According to HSE06, a (100)-oriented InAl3P4 surface (P-43m) (terminated by half a plane of InAl over 2 P, from the bulk band edges) has an electron affinity of 3.55 eV.